First-principles data

| compound | system | theory | remark | adsorption energy prior to reaction, negative for binding [eV] | reaction energy from separated reactants to separated products [eV] | best-site reaction energy including product desorption, from separated reactants to separated products (best of the sites found) [eV] | pre-desorption reaction energy, from separated reactants to adsorbed products [eV] | product desorption energy [eV] |
|---|---|---|---|---|---|---|---|---|
| α-cristobalite SiO$_{2}$(101) surface with a single-silanol density of 4.9 nm⁻² | reaction O-Ni(C5H5)* + H2 → O-NiH* + CpH (co-reactant's ligand exchange; following O-H* + NiCp2 → O-Ni(C5H5)* + CpH; the grafted Ni is bonded to one O of the surface), 1.63 nm² cell | HSE06-D3(BJ)//r²SCAN+rVV10 | not checked against measurements | -0.10 | 1.44 | 1.35 | 0.40 | 1.05 |